First-principles data

## beta-silicon carbide, bismuth on the carbon site, q = +1, no scattering by free electrons or holes
HSE06 (partly with r2SCAN force constants) + T-matrix and Boltzmann transport results
remark: the same calculation in r2SCAN missed its lab check on dopants that give free carriers; the defect's scattering is probably a little low
κL at 300 K with 1 × 10¹⁷ defects/cm³: 536 W/m-K
κ_lat(300 K) at a defect concentration of 1×10¹⁸ cm⁻³: 505 W/m-K
lattice thermal conductivity κl (300 K, 1e19 defects/cm³): 378 W/m-K
lattice contribution to the thermal conductivity at 300 K with 1 × 10²⁰ defects per cm³: 152 W/m-K